Heusler MnCo2Sn / r²SCAN+rVV10 / density of electronic states g(E) within roughly 0.4 eV on either side of the Fermi level 0.539 states/eV per atom / spin polarization ratio near the Fermi energy 2.60 % / largest on-site spin moment 3.439 μB; vs measured: ordered moment = 4 μB (L2_1, for Mn)